Q: What does DD-r2SCANH give for AlB4P4Sb (I-4)?
A: The calculated VBM–CBM gap is 1.73 eV.

Task: estimate the SCAN0 result for NaInGeO4 (I-4).
Answer: calculated VBM–CBM gap 5.12 eV